compound  system  theory  remark  segregation energy from a substitutional site in bulk Rh (negative if bound) [eV]
Si segregated at the Σ5 (310)[001] symmetric tilt grain boundary in fcc Rh  substituting on the most open Rh site, one solute atom per 0.91 nm²  r²SCAN  this method missed its lab check  0.22